First-principles data

When a monovacancy neighboring a S substitutional in Si (charge +1, spin 1/2, about Cs symmetry, nucleus: Si with 4 Si at 2.35 to 2.36 Å, 3.81 Å from the atom with the most spin) is calculated with r2SCAN on HSE06 geometries (remark: the isotropic part lacks core polarization), the ²⁹Si isotropic hyperfine coupling constant is -27.8 MHz and the axial component b of the ²⁹Si hyperfine tensor (A∥ = a + 2b) is -4.80 MHz.
When gaseous OsS2 (name: osmium disulfide) is calculated with B2GP-PLYP-D3(BJ)//ωB97X-D3(BJ) (remark: the singlet is spin-contaminated, so the true gap is probably about twice this), the singlet–triplet splitting ΔEST (singlet minus triplet, no ZPE) is 0.21 eV.
We ran RPBE on a single Mo adatom on Cu(111) with 0.25 ML W substituted into the top layer (remark: the same calculation in r2SCAN+rVV10 missed its lab check on metal adatoms; a lower site may have been missed; the adatom is metastable, as it's lower once it enters or rearranges the surface; functionals disagree on its spin; the added element's arrangement is assumed) and found that its adsorption energy relative to the free atom (negative = bound) is -3.994 eV.
We ran RPBE//r2SCAN+rVV10 on the removal of one surface atom as AlF3(g) on F/Al(111) with 4.8 F atoms nm⁻² adsorbed on the originally clean surface (0.83 nm² cell) (remark: not checked against measurements; a rebuilt layer, which a real surface needn't reach; an upper bound) and found that its ΔE_removal at the most favorable site found, with any ligands drawn from the surface is 1.14 eV.
When a short-circuited Rh(111)/Hf0.5Zr0.5O2(111)/Rh(111) capacitor with the film in the ferroelectric Pca2_1 phase (8 cation planes thick, ordered alloy, fcc Rh strained to fit the film, abrupt single-domain model, polarization counted from cubic fluorite, planes counted from the interface that the polarization points away from) is calculated with r2SCAN+rVV10 (remark: not checked against measurements), the out-of-plane polar cation–anion displacement in cation layer 7 is 0.17 Å and the out-of-plane polar cation–anion displacement in cation layer 8 is 0.23 Å.
When gaseous BMeI (name: iodo(methyl)boron) is calculated with ωB97M-V without VV10//ωB97X-D3(BJ) (remark: not checked against measurements), the isotropic static electronic polarizability is 9.88 Å³.
When an O atom (of a hydroxyl; neighbours In at 2.08 Å (which has 6 O), In at 2.18 Å (5 O); H at 0.995 Å; 1.0 Å from the defect) at interstitial H (charge -1; as a hydroxyl; nearest metals In at 2.5 Å, Ga at 2.5 Å, In at 2.6 Å, In at 2.6 Å and In at 2.9 Å) in amorphous In-Ga mixed oxide with a molar In-to-Ga ratio of 2:1 is calculated with LAK on r2SCAN geometries (remark: such values missed their lab check; a learned potential made the glass; it may ionize in a larger cell; metals trap two of the electrons, and in HSE06 such forms are almost never as stable as charge +1; includes a lasting rearrangement of the glass), the ¹⁷O C_Q is -4.47 MHz and the EFG asymmetry parameter η is 0.56.
We ran HSE06-D3(BJ)//r2SCAN+rVV10 on the reaction C2H2(g) → C2H2* (addition to dangling bonds; one C atom bonds to the bare site) at a bare Si atom at a step's edge on otherwise H-passivated 4H-SiC(000-1) surface with bilayer-high steps (a neighbouring Si bears H, 2.62 nm² cell) (remark: r2SCAN+rVV10 missed its lab check on barriers; a lower path may exist) and found that its activation energy with respect to the adsorbed reactant is 0.14 eV, its saddle-point energy relative to the separated reactants is -0.16 eV, its reverse barrier is 1.21 eV and its overall kinetic barrier (largest cumulative energy climb between any state and a later one) is 0.14 eV.